Calculated properties

| crystal | space group | system | functional | remark | result |
|---|---|---|---|---|---|
| tetragonal WSi2 | - | uniaxial [100] strain of -2.25% | DFT (PBE) | doubtful: differences from other cells or methods may come from unequal k-meshes, smearings or other settings | lowest optical phonon at the zone centre (negative if imaginary) 261.5 cm⁻¹ |
| orthorhombic Fe5SiC2 | Fmm2 | - | DFT (PBE) | - | formation energy 0.09 eV per atom |
| tetragonal Rb2InGaSe4 | I-42m | - | r2SCAN meta-GGA | - | calculated smallest direct gap 2.528 eV |
| hexagonal Zn4InGaO7 | P63/mmc | - | DFT (PBE) | - | electron effective mass 0.17 electron masses |
| hexagonal Na2O | P63/mmc | - | HSE06 hybrid DFT | - | calculated band gap 2.89 eV |
| Si | Ia-3 | +2% biaxial strain in the (001) plane | PET-OMAD-S (machine-learned potential) | - | energy relative to the unstrained cell 7.400 meV/atom; mean in-plane stress, positive in tension 3.277 GPa |
| hexagonal WMoS4 | P-6m2 | biaxially strained by -3% in the (0001) plane | PBE+D3(BJ) | - | strain normal to the (0001) plane 1.043 % |
| hexagonal Sn4C3Ge | P63mc | - | rev-vdW-DF2 | - | density 6.366 g/cm³; mean distance to the nearest neighbour 2.257 Å; lattice constant a 3.727 Å; lattice constant c 25.30 Å; mean distance from the Sn site to its first shell of neighbours 2.245 Å |
| rhombohedral Zr2Ta3C5 | R-3m | biaxially strained by -1.2% in the (0001) plane | MACE-MPA-0 (machine-learned potential) | - | volume 11.7 Å³ per atom |
| triclinic Ga6P3As2Sb | P1 | - | MACE-MPA-0+D3(BJ) (machine-learned potential) | - | lowest optical phonon at the zone centre (negative if imaginary) 54.27 cm⁻¹ |
| LuNi2Ga2C | I4/mmm | - | SevenNet-0 (machine-learned potential) | - | volume 14.6 Å³ per atom |
| cubic Al3GaN4 | Pm-3m | biaxially strained by +2.25% in the (001) plane | DFT (PBEsol) | without LO-TO splitting | highest zone-center phonon 701 cm⁻¹ |